{"formula": "NaCu(SO4)2", "sg": "C2/m", "xc": "r2SCAN", "mean atoms-in-molecules (AIM) charge on Na [e]": 0.92, "mean atoms-in-molecules (AIM) charge on Cu [e]": 1.58, "mean atoms-in-molecules (AIM) charge on S [e]": 4.08, "mean atoms-in-molecules (AIM) charge on O [e]": -1.33}
{"formula": "Ag₂Zn", "sg": "P-3m1", "xc": "r2SCAN", "mean atoms-in-molecules (AIM) charge on Ag [e]": -0.13, "mean atoms-in-molecules (AIM) charge on Zn [e]": 0.27}
{"formula": "Sc₁₂IrIn₃", "sg": "P4/mmm", "xc": "r2SCAN", "mean atoms-in-molecules (AIM) charge on Sc [e]": 0.94, "mean atoms-in-molecules (AIM) charge on Ir [e]": -3.53, "mean atoms-in-molecules (AIM) charge on In [e]": -2.38}
{"formula": "CmIrH₆", "sg": "R-3m", "xc": "r2SCAN", "average Bader charge of Cm [e]": 1.98, "mean atoms-in-molecules (AIM) charge on Ir [e]": 0.00, "mean atoms-in-molecules (AIM) charge on H [e]": -0.33}
{"formula": "A15 Nb₃Bi", "xc": "r2SCAN", "mean atoms-in-molecules (AIM) charge on Nb [e]": 0.32, "mean atoms-in-molecules (AIM) charge on Bi [e]": -0.97}
{"formula": "Sr₂CaAl", "sg": "P4/mmm", "xc": "r2SCAN", "mean atoms-in-molecules (AIM) charge on Sr [e]": 1.12, "mean atoms-in-molecules (AIM) charge on Ca [e]": -0.34, "mean atoms-in-molecules (AIM) charge on Al [e]": -1.91}
{"formula": "Ba₂Bi₃Sb₂", "sg": "C2/m", "xc": "r2SCAN+rVV10", "mean atoms-in-molecules (AIM) charge on Ba [e]": 1.29, "mean atoms-in-molecules (AIM) charge on Bi [e]": -0.37, "mean atoms-in-molecules (AIM) charge on Sb [e]": -0.74}
{"formula": "Sc₅Mg₂Rh₂Pt", "sg": "P4/mbm", "xc": "r2SCAN", "mean atoms-in-molecules (AIM) charge on Sc [e]": 1.40, "mean atoms-in-molecules (AIM) charge on Mg [e]": 0.64, "mean atoms-in-molecules (AIM) charge on Rh [e]": -2.88, "mean atoms-in-molecules (AIM) charge on Pt [e]": -2.53}
{"formula": "Ca₂Pd₂Cd", "sg": "Immm", "xc": "r2SCAN", "mean atoms-in-molecules (AIM) charge on Ca [e]": 1.36, "mean atoms-in-molecules (AIM) charge on Pd [e]": -1.21, "mean atoms-in-molecules (AIM) charge on Cd [e]": -0.29}
{"formula": "Ba2MgAg6Zn", "sg": "C2/m", "xc": "r2SCAN", "mean atoms-in-molecules (AIM) charge on Ba [e]": 1.31, "mean atoms-in-molecules (AIM) charge on Mg [e]": 1.36, "mean atoms-in-molecules (AIM) charge on Ag [e]": -0.67, "mean atoms-in-molecules (AIM) charge on Zn [e]": 0.04}
{"formula": "Mg₅CrRh₆", "sg": "Immm", "xc": "r2SCAN", "mean atoms-in-molecules (AIM) charge on Mg [e]": 1.59, "mean atoms-in-molecules (AIM) charge on Cr [e]": 0.92, "mean atoms-in-molecules (AIM) charge on Rh [e]": -1.47}
{"formula": "Fr₂ZrTe₃O₁₂", "sg": "R-3m", "xc": "r2SCAN", "mean atoms-in-molecules (AIM) charge on Fr [e]": 0.92, "mean atoms-in-molecules (AIM) charge on Zr [e]": 2.73, "mean atoms-in-molecules (AIM) charge on Te [e]": 3.51, "mean atoms-in-molecules (AIM) charge on O [e]": -1.26}
{"formula": "RuPdZnSn", "sg": "Pmmm", "xc": "r2SCAN", "mean atoms-in-molecules (AIM) charge on Ru [e]": -0.55, "mean atoms-in-molecules (AIM) charge on Pd [e]": -0.57, "mean atoms-in-molecules (AIM) charge on Zn [e]": 0.47, "mean atoms-in-molecules (AIM) charge on Sn [e]": 0.65}
{"formula": "Tl₂YNpCl₈", "sg": "P2/m", "xc": "r2SCAN+U", "mean atoms-in-molecules (AIM) charge on Tl [e]": 0.78, "mean atoms-in-molecules (AIM) charge on Y [e]": 2.19, "mean atoms-in-molecules (AIM) charge on Np [e]": 2.12, "mean atoms-in-molecules (AIM) charge on Cl [e]": -0.74}
{"formula": "ZrFeNiSi₂", "sg": "I-4m2", "xc": "r2SCAN", "mean atoms-in-molecules (AIM) charge on Zr [e]": 1.68, "mean atoms-in-molecules (AIM) charge on Fe [e]": -0.40, "mean atoms-in-molecules (AIM) charge on Ni [e]": -0.66, "mean atoms-in-molecules (AIM) charge on Si [e]": -0.31}
{"formula": "Mg₃Pd₂", "sg": "R-3", "xc": "r2SCAN", "mean atoms-in-molecules (AIM) charge on Mg [e]": 1.50, "mean atoms-in-molecules (AIM) charge on Pd [e]": -2.26}